(100) Co₂RhPt surface in P4/mmm, terminated by CoRh over CoPt / r²SCAN / workfunction 4.75 eV